Computed values

| crystal | space group | system | theory | remark | result |
|---|---|---|---|---|---|
| iron silicide (Fe5Si) | Cmmm, orthorhombic | - | PBEsol | - | K0 232 GPa |
| strontium copper manganese selenide (SrCuMnSe3) | P21/m, monoclinic | (010) facet, film thickness 7.8 Å | BEEF-vdW | - | net magnetic moment μ 0.67 μ_B/atom |
| barium platinum sulfide (Ba6PtS5) | C2/m, monoclinic | - | HSE12s+SOC | - | theoretical min. direct gap 3.147 eV |
| intermetallic YNiAl3(010) surface | Pnma, orthorhombic | film thickness 4.0 Å | PBEsol | - | γ_surf 1.63 J m⁻² |
| Am | I4/mmm, tetragonal | - | PBEsol | - | cell length a 3.404 angstrom; length of lattice vector c 4.234 angstrom |
| CrAs2 | Cmc21 | (110) surface, 8.8 Å film | HSE06 | - | net magnetic moment μ 0.83 μ_B/atom |
| intermetallic Sr4AlIn3 | Pm, monoclinic | - | WC | doubtful: the cell and its end members may not have kept one structure | SrAl–SrIn mixing energy (R-3m endmembers as reference) 17.24 meV/atom |
| calcium palladium nickel arsenide (Ca2PdNi3As4) | P-4m2, tetragonal | In-on-Pd substitution, 1-in-4 replacement | r²SCAN+SOC | doubtful: it includes the strain energy of another functional's geometry | substitutional energy 1.06 eV |